DFT results

r2SCAN+rVV10 run on hydroxylated α-cristobalite SiO2(101) (single silanols, 4.9 OH/nm²), band of the umbrella of CH3 bonded to Si (3 modes per cell) at the reacting site before the step O-SiMe3* + ZrCp(NMe2)3 → O-Zr(C5H5)(NMe2)2* + SiMe3(NMe2) (earlier: SiMe3(NMe2) binds at O-H and loses NMe2 as HNMe2), 1.6 nm² per periodic cell (remark: such values missed their lab check in r2SCAN+rVV10) finished: mean harmonic wavenumber weighted by IR intensity = 1272 cm-1, ω_harm (D in place of H) = 1013 cm-1